Within r²SCAN on r²SCAN+rVV10 geometries, a surface Ru atom (bonded to H and 9 Ru; 1.2 Å below the adsorbate-free surface's top heavy atom) beside intact adsorbed C2H6 on Ru(0001)-(2×2) with 0.25 ML of O in hcp sites (areal coverage of 0.99 per square nanometer) is found to have a Bader charge on Ru in the ground state of 0.03 e and a Bader charge on core-ionised Ru, counting the hole's positive charge of -0.25 e.